Q: What does PBEsol give for the CuSn2Sr(001) surface (No. 63) (9.0 Å thick)?
A: The average nearest-neighbor distance ⟨d_NN⟩ is 2.797 Å, the film thickness measured between the outermost atomic centers is 7.357 Å and the smallest interatomic separation is 2.565 Å.

Q: What does PBEsol give for the (001) surface of MgBi2 (C2/m) (8.6 Å film)?
A: The average nearest-neighbor distance ⟨d_NN⟩ is 3.069 Å, the film thickness measured between the outermost atomic centers is 6.302 Å and the smallest interatomic separation is 3.037 Å.

Q: What does r2SCAN give for the (110) surface of Ti2PdCu2 (P4/nmm) (9.0 Å film)?
A: The average nearest-neighbor distance ⟨d_NN⟩ is 2.540 Å, the film thickness measured between the outermost atomic centers is 6.876 Å and the smallest interatomic separation is 2.503 Å.

Task: estimate the r2SCAN result for the AuBaIn3(100) surface (No. 107) (9.5 Å thick).
Answer: average nearest-neighbor distance ⟨d_NN⟩ 2.931 Å, film thickness measured between the outermost atomic centers 7.487 Å and smallest interatomic separation 2.756 Å

Task: estimate the HSE06 result for the (010) surface plane of pucherite (bismuth vanadate) (11.9 Å thick).
Answer: average nearest-neighbor distance ⟨d_NN⟩ 1.795 Å, film thickness measured between the outermost atomic centers 10.62 Å and smallest interatomic separation 1.630 Å

Q: What does PBEsol give for the CuGd(110) surface (No. 221) (7.3 Å thick)?
A: The average nearest-neighbor distance ⟨d_NN⟩ is 2.896 Å, the film thickness measured between the outermost atomic centers is 4.899 Å and the smallest interatomic separation is 2.802 Å.

Q: What does r2SCAN give for the GePt2Si2(100) surface (No. 11) (11.9 Å thick)?
A: The average nearest-neighbor distance ⟨d_NN⟩ is 2.379 Å, the film thickness measured between the outermost atomic centers is 11.02 Å and the smallest interatomic separation is 2.273 Å.

Task: estimate the r2SCAN result for the Ag2CoCu(11-20) surface (No. 160) (5.4 Å thick).
Answer: average nearest-neighbor distance ⟨d_NN⟩ 2.498 Å, film thickness measured between the outermost atomic centers 4.330 Å and smallest interatomic separation 2.247 Å

Task: estimate the PBEsol result for a (10-10) film of Co3Nb2Sn (thickness t ≈ 9 Å (ordered-cell indices), Rh substitution at the outermost Co sites).
Answer: average nearest-neighbor distance ⟨d_NN⟩ 2.392 Å, geometric thickness (center to center of the outermost atoms) 7.676 Å and substituent–host nearest-neighbor distance in the film 2.543 Å

Task: estimate the PBEsol result for the GeNi4Si(100) surface (No. 31) (3.7 Å thick).
Answer: average nearest-neighbor distance ⟨d_NN⟩ 2.359 Å, film thickness measured between the outermost atomic centers 2.405 Å and smallest interatomic separation 2.291 Å

Task: estimate the r2SCAN result for the Ru6SbTi5(001) surface (No. 71) (6.5 Å thick).
Answer: average nearest-neighbor distance ⟨d_NN⟩ 2.612 Å, film thickness measured between the outermost atomic centers 4.442 Å and smallest interatomic separation 2.561 Å

Task: estimate the PBEsol result for a (100) film of Mo2NiRu (~8 Å thick ({110} of the parent tetragonal lattice), outermost Ni replaced by Cu).
Answer: average nearest-neighbor distance ⟨d_NN⟩ 2.576 Å, geometric thickness (center to center of the outermost atoms) 5.552 Å and substituent–host nearest-neighbor distance in the film 2.600 Å